AgTlSTe (space group I212121) by DFT (LDA) (remark: doubtful: it includes the strain energy of another functional's geometry) => E_f -0.08 eV per atom
CsNa2Au3Bi2 (space group R-3m) by r²SCAN+SOC => E_f -0.37 eV per atom
Sn2TiS2Se4 (space group P3m1) by HSE06+D3(BJ) => E_f -0.76 eV per atom
InBr2Cl (space group P1) by DFT (r2SCAN) (remark: doubtful: it includes the strain energy of another functional's geometry) => E_f -1.23 eV per atom
Al4SeS5 (space group Cm) by rVV10 => E_f -1.14 eV per atom
RbAlSi (space group P63/mmc) by DFT-PBEsol => E_f 0.01 eV per atom
Al4P2AsSb (space group Pmm2) by PET-MAD-S 1.6 (machine-learned potential) => E_f -0.54 eV per atom
Na2SnF6 (space group P-31m) by SevenNet-0 (machine-learned potential) => E_f -2.67 eV per atom
In2SiGeO7 (space group P21) by r²SCAN+D3(BJ) => E_f -2.20 eV per atom
BaCdSe2O6 (space group R-3) by SevenNet-0+D3(BJ) (machine-learned potential) => E_f -1.52 eV per atom
CsTlCu2Br2Cl2 (space group C2) by DFT (LDA) => E_f -0.99 eV per atom
Ba2Br5 (space group Ibam) by hybrid DFT (HSE06) => E_f -2.06 eV per atom